Simulation summary

Task: estimate the r2SCAN+rVV10 result for LiMgPdAgSb2 (Pmm2).
Answer: rigidity modulus 24 GPa and tensile modulus 66 GPa